Simulation summary

CO2-III (Cmce), at 6 GPa
functional: r2SCAN+D3(BJ)
remark: doubtful: two programs disagree under rVV10
hole effective mass m$_h$* harmonically averaged over directions: 2.059 m0

aluminum tetraoxycarbide (Cmc2$_1$), +1.5% strain along the [001] axis, no transverse cell relaxation
functional: r2SCAN meta-GGA
remark: doubtful
hole effective mass m$_h$* harmonically averaged over directions: 6.926 m0

C$_5$H$_{10}$N$_{10}$S$_2$ (P-1)
functional: DFT-LDA
remark: doubtful
hole effective mass m$_h$* harmonically averaged over directions: 6.959 m0

MoSrS$_4$ (I4$_1$/amd)
functional: GLLB-SC
hole effective mass m$_h$* harmonically averaged over directions: 2.361 m0

Cd$_5$MgS$_5$Se (P3m1)
functional: GGA-PBEsol
hole effective mass m$_h$* harmonically averaged over directions: 0.375 m0

ferroelectric lithium tantalate (R3c), applied [0001]–[11-20] shear of +1.12%
functional: LAK
remark: doubtful
hole effective mass m$_h$* harmonically averaged over directions: 2.403 m0

XeC$_2$O$_4$F$_2$ (C2/m), ε$_{biax}$ = -3% in the (100) plane
functional: HSE06+D3(BJ)
remark: doubtful
hole effective mass m$_h$* harmonically averaged over directions: 5.313 m0

InSbCl$_6$ (C2/m)
functional: r2SCAN+D3(BJ)
hole effective mass m$_h$* harmonically averaged over directions: 1.070 m0